Calculated properties

Compound, Functional, Energy from the start [eV]
"Si: the Si(001) surface with 3 Cl, 1 P and 1 Si added, structure b2b2f3", PBEsol, -0.08